crystal & symmetry & system & functional & remark & result \\
\hline
the reaction Co(tmeda)Cl2* → Co(CH3N(CH2)CH2CH2N(CH3)CH3)Cl2* + H* on Co/Si-terminated CoSi(100) precovered with 5.1 CH3 per nm² & - & 1.56 nm² cell, tmeda: tetramethylethylenediamine & RPBE//rev-vdW-DF2 & the barrier may be too low, as DFT didn't follow the whole path; the clean surface was searched harder than the layer; it binds differently on the clean surface & ETS(covered) − ETS(clean), both relative to the gas phase 2.09 eV \\
C2H6 adsorbed on Ir(100) & - & - & RPBE//rev-vdW-DF2 & the same calculation in rev-vdW-DF2 missed its lab check & adsorption energy ΔE_ads (exothermic negative) 0.21 eV; energy of formation from CH4(g) and H2(g) 1.04 eV \\
V_Ga near the interface of Al2O3 with the (110) face of In0.5Ga0.5As & - & 5.0 Å into the In0.5Ga0.5As from interface 1, the upper (110) face of In0.5Ga0.5As against Al2O3, at a site bonded to 4 As, Fermi level at the VBM of In0.5Ga0.5As, against α-Ga & hybrid DFT (HSE06) & one site in one model; a hybrid's energy for a metal is a doubtful reference; not checked against measurements & formation energy, charge state -1 3.63 eV \\
substitutional nitrogen (N_O) with additional hydrogen near the a-Al2O3/a-InGaZnO4 heterointerface & - & d_int = 6.6 Å (in a-InGaZnO4, from interface #2) & hybrid DFT (HSE06) & one site in one model; the passivant doesn't stay bonded at the defect & total spin moment in charge state 0 0.00 μB \\
SiMe2(NMe2)2 adsorbed on hydroxylated β-Ga2O3(010), with 5.8 terminal OH and 5.8 bridging OH per nm² & - & 0.73 intact molecules per nm² & r2SCAN+rVV10 & - & substrate deformation energy E_def,sub 0.10 eV; adsorbate preparation energy 0.14 eV; ΔE_int of the deformed adsorbate and slab -1.28 eV; dispersion component of the adsorption energy from the nonlocal correlation functional -0.54 eV \\
amorphous Ga-Zn-O with Ga:Zn = 2:1 & - & O atom (bonded to 3 Ga and 1 Zn; 2.88 Å from the defect) at an O vacancy (charge 0; the missing O was bonded to 2 Ga and 2 Zn; nearest metals Ga at 1.6 Å, Ga at 1.8 Å, Zn at 2.5 Å, Zn at 2.6 Å and Zn at 2.8 Å) & LAK on r2SCAN geometries & such values missed their lab check; a learned potential made the glass & C_Q(¹⁷O) -1.73 MHz \\
ZrSi2 & Cmcm & point defect Ge_Si, most stable of the symmetry-inequivalent sites, chemical-potential limits from the pure elements or the onset of spontaneous vacancies, other compounds neglected & PBEsol on r2SCAN geometries & not checked against measurements & heat of solution of bulk germanium at the Zr-rich limit -1.02 eV; heat of solution of bulk germanium at the Si-rich limit 0.11 eV \\
α-quartz SiO2 & P3221 & vacancy of O next to a vacancy of O, net spin 1 μB at charge +1 and 0 μB at charge 0, in a metastable form at charge +1 & hybrid DFT (HSE06) & one charge is never the lowest (negative U); the carrier changes its orbital on the way; such barriers missed their lab check, and real ones can be far lower & Marcus hole-capture barrier, q = 0 0.01 eV \\
silicon vacancy (V_Si) in the vicinity of the Si(111)-Si3N4 interface & - & 3.7 Å into the Si from interface 1, Si coordination 4 & DFT (r2SCAN) & one site in one model; the defect moves or rebonds away from this site; the same calculation in HSE06 missed its lab check & (0/-1) charge transition level above the Si VBM 0.66 eV \\
surface reaction Al(N(CH3)2)3F(ads) → Al(N(CH3)2)3(ads) + F(ads) on RuAl(110) with mixed Al/Ru termination & - & - & RPBE//rev-vdW-DF2 & a much lower path may exist & activation energy (Ea) relative to the adsorbed reactant state 0.92 eV \\
Si0.5Ge0.5(100)(2×1) with two Cl per dimer (one on each atom) & - & etch step (*Si)GeCl3 + *Si-Cl → *Si-*Si + GeCl4(g), where the two that stay were already bonded before the step (GeCl4 leaving, with a neighbour's Cl; once the site has reacted with 2 HCl), Ge site, reactant r(Ge-Cl) = 2.15, 2.16, 2.16 Å and r(Ge-Si) = 2.45 Å, rupture of the 2.45 Å bond, A_cell = 1.22 nm² & HSE06-D3(BJ)//r2SCAN+rVV10 & includes the strain of a crowded layer; its k-points omit Γ, so the gap may be too wide; one random arrangement of the alloy & calculated Eg of the thin slab before reaction, surface states included 2.05 eV; energy of the highest occupied state of the initial slab, referenced to vacuum -6.65 eV; pre-reaction lowest unoccupied energy level of the slab with respect to vacuum -4.60 eV \\
gaseous TiCl3(hfac)⁺ & - & doublet, cation of: trichloro(hexafluoroacetylacetonato)titanium & ωB97X-D3(BJ) & - & maximum Hirshfeld atomic spin population for Cl 0.50; Hirshfeld spin population on the hfac ligand 0.00 \\